First-principles data

Crystal & Space group & Theory & Result \\
\hline
Rb$_2$LiInF$_6$ & Fm$\bar{3}$m & PBE0 & computed bandgap 8.6 eV \\
SrRh$_4$P$_3$ & P4/mmm & DFT (r2SCAN) & shear modulus G 63 GPa; elastic modulus (E) 162 GPa \\